DFT results

gas-phase reaction RhCl3 → RhCl2 + Cl by a collision-limit estimate on PBE0-D3(BJ) (remark: not checked against measurements; a ground state's spin is unsure) => log10 of an upper bound on the high-pressure rate constant in s⁻¹ (200 °C) -5.8, log10 of an upper bound on the high-pressure rate constant in s⁻¹ (300 °C) -2.0, log10 of an upper bound on the high-pressure rate constant in s⁻¹ (400 °C) 0.7
gas-phase reaction TiCp(OMe)3 → TiCp(OMe)2 + OMe by a collision-limit estimate on CCSD(T)//PBE0-D3(BJ) (remark: not checked against measurements) => log10 of an upper bound on the high-pressure rate constant in s⁻¹ (200 °C) -20.7, log10 of an upper bound on the high-pressure rate constant in s⁻¹ (300 °C) -13.8, log10 of an upper bound on the high-pressure rate constant in s⁻¹ (400 °C) -8.9
gas-phase reaction MoO(OH)4 → MoO(OH)3 + OH by a collision-limit estimate on r2SCAN-D4//PBE0-D3(BJ) (remark: not checked against measurements) => log10 of an upper bound on the high-pressure rate constant in s⁻¹ (200 °C) -16.7, log10 of an upper bound on the high-pressure rate constant in s⁻¹ (300 °C) -10.6, log10 of an upper bound on the high-pressure rate constant in s⁻¹ (400 °C) -6.2
gas-phase reaction SiH3(NC4H8) → SiH3 + NC4H8, NC4H8: pyrrolidino by a collision-limit estimate on PBE0-D3(BJ) (remark: not checked against measurements) => log10 of an upper bound on the high-pressure rate constant in s⁻¹ (200 °C) -19.7, log10 of an upper bound on the high-pressure rate constant in s⁻¹ (300 °C) -13.0, log10 of an upper bound on the high-pressure rate constant in s⁻¹ (400 °C) -8.3
gas-phase reaction SiMe3(OCH2CF3) → SiMe3 + OCH2CF3 by a collision-limit estimate on CCSD(T)//PBE0-D3(BJ) (remark: not checked against measurements) => log10 of an upper bound on the high-pressure rate constant in s⁻¹ (200 °C) -36.1, log10 of an upper bound on the high-pressure rate constant in s⁻¹ (300 °C) -26.3, log10 of an upper bound on the high-pressure rate constant in s⁻¹ (400 °C) -19.4
gas-phase reaction Zr(OMe)4(thf) → Zr(OMe)4 + THF, thf: tetrahydrofuran by a collision-limit estimate on ωB97M(2)//PBE0-D3(BJ) (remark: not checked against measurements) => log10 of an upper bound on the high-pressure rate constant in s⁻¹ (200 °C) 12.5
gas-phase reaction GeH2Me2 → GeH2Me + Me by a collision-limit estimate on r2SCAN-D4//PBE0-D3(BJ) (remark: not checked against measurements) => log10 of an upper bound on the high-pressure rate constant in s⁻¹ (200 °C) -15.1, log10 of an upper bound on the high-pressure rate constant in s⁻¹ (300 °C) -9.2, log10 of an upper bound on the high-pressure rate constant in s⁻¹ (400 °C) -5.1
gas-phase reaction YCp2(OiPr) → YCp2 + OiPr by a collision-limit estimate on ωB97M-V//PBE0-D3(BJ) (remark: not checked against measurements) => log10 of an upper bound on the high-pressure rate constant in s⁻¹ (200 °C) -35.0, log10 of an upper bound on the high-pressure rate constant in s⁻¹ (300 °C) -25.5, log10 of an upper bound on the high-pressure rate constant in s⁻¹ (400 °C) -18.8
gas-phase reaction Rh(EtCp)(cod) → Rh(EtCp) + cod, cod: 1,5-cyclooctadiene by a collision-limit estimate on CCSD(T)//PBE0-D3(BJ) (remark: not checked against measurements) => log10 of an upper bound on the high-pressure rate constant in s⁻¹ (200 °C) -21.5, log10 of an upper bound on the high-pressure rate constant in s⁻¹ (300 °C) -14.0, log10 of an upper bound on the high-pressure rate constant in s⁻¹ (400 °C) -8.7
gas-phase reaction PdCl2(tmeda) → PdCl(tmeda) + Cl, tmeda: tetramethylethylenediamine by a collision-limit estimate on CCSD(T)//PBE0-D3(BJ) (remark: not checked against measurements) => log10 of an upper bound on the high-pressure rate constant in s⁻¹ (200 °C) -18.4, log10 of an upper bound on the high-pressure rate constant in s⁻¹ (300 °C) -12.1, log10 of an upper bound on the high-pressure rate constant in s⁻¹ (400 °C) -7.6
gas-phase reaction SnMe3(NH2) → SnMe2(NH2) + Me by a collision-limit estimate on CCSD(T)//PBE0-D3(BJ) (remark: not checked against measurements) => log10 of an upper bound on the high-pressure rate constant in s⁻¹ (200 °C) -13.3, log10 of an upper bound on the high-pressure rate constant in s⁻¹ (300 °C) -7.8, log10 of an upper bound on the high-pressure rate constant in s⁻¹ (400 °C) -4.0
gas-phase reaction ZnCl(acac) → ZnCl + acac, acac: acetylacetonato by a collision-limit estimate on ωB97M-V//PBE0-D3(BJ) (remark: not checked against measurements) => log10 of an upper bound on the high-pressure rate constant in s⁻¹ (200 °C) -24.7, log10 of an upper bound on the high-pressure rate constant in s⁻¹ (300 °C) -16.9, log10 of an upper bound on the high-pressure rate constant in s⁻¹ (400 °C) -11.5